Gd3NbO7 [Cmcm] by r2SCAN (remark: the magnetic order is undecided) => magnetic moment 0.00 μB per atom
trigonal W2Si [P-31m] by r2SCAN => magnetic moment 0.00 μB per atom
Ga2GeS [I-42d] by r2SCAN+rVV10 => magnetic moment 0.00 μB per atom
BeZnSi2P4 [I-42m] by r2SCAN => magnetic moment 0.00 μB per atom
γ′-GaSe [R-3m] by HSE06+D3 => magnetic moment 0.00 μB per atom
tetragonal InSe [I4/mmm] by r2SCANh => magnetic moment 0.00 μB per atom
triclinic InI7 [P-1] by r2SCAN+rVV10 => magnetic moment 0.00 μB per atom
orthorhombic GaLiS2 [Pna21] by r2SCAN+rVV10 => magnetic moment 0.00 μB per atom